Computed values

- SiO$_2$ on (110)-oriented Si$_{0.75}$Ge$_{0.25}$ strained to match the silicon lattice, Si atom (bonded to 3 Si at 2.33 to 2.37 Å; 2.3 Å from the defect's centre; 2.6 Å into the Si0.75Ge0.25 from the interface) at a Si vacancy (charge -2; 4.5 Å into the Si0.75Ge0.25 from the interface) in a stack: r2SCAN ΔSCF on HSE06 geometries (remark: atoms' shifts narrowly missed their lab check; one small model of the interface; the frozen core made Si's shifts 12% too large in test molecules) ΔBE(Si 2p) vs. the interior average of defect-free Si$_{0.75}$Ge$_{0.25}$ -1.50 eV